Simulation summary

## orthorhombic B4BiAsSb2 (Amm2, No. 38)
HSE06 results
theoretical bandgap energy: 1.04 eV

## orthorhombic AlInAsSb (Pmc21, No. 26)
HSE06 results
theoretical bandgap energy: 0.90 eV

## ZrAl3-type Pd3In (I4/mmm), -0.5% biaxial strain in the (001) plane
r2SCAN results
theoretical bandgap energy: 0.00 eV

## monoclinic Pb2BaTl2Te4 (C2/m, No. 12)
HLE17 results
theoretical bandgap energy: 1.05 eV